First-principles data

formula & system & theory & remark & result \\
\hline
interfacial As dangling bond backed by two Ga and one Al, with H added, in Al2O3 on As-terminated GaAs(001) & bottom As-terminated (001) GaAs/Al2O3 interface #2, site 1.0 Å into GaAs & TASK & one site in one model; a metastable level in HSE06; a lower structure may be missing; a nearby site is lower; a lower state of another sort isn't counted; the same calculation in HSE06 missed its lab check & thermodynamic charge transition level ε(+2/+1) referenced to the GaAs valence band maximum 0.65 eV \\
V_O near the HfO2/GaAs(001) interface (Ga-terminated GaAs) & 1.1 Å into the amorphous HfO2 from interface 2, the lower cation-terminated (001) face of GaAs against HfO2, at a site bonded to 1 Ga + 2 Hf & HISS & one site in one model; a metastable level in HSE06; the same calculation in HSE06 missed its lab check & thermodynamic charge transition level ε(+1/0) referenced to the GaAs valence band maximum 0.45 eV \\